Simulation summary

We ran r²SCAN on Zr2MoTiSi4 in Pm and found that its Mo-site bond length averaged over the 7 nearest neighbours is 2.661 Å.

We ran r²SCAN on monoclinic Hf1 Mo1 Si4 Ti2 in Pm and found that its Mo-site bond length averaged over the 7 nearest neighbours is 2.649 Å.